Ga6AsP4N (P1)
functional: PBEsol+D3
excess enthalpy over a mechanical mixture of Cc Ga₃P₂N and Cc Ga₃AsP₂: 34.17 meV per atom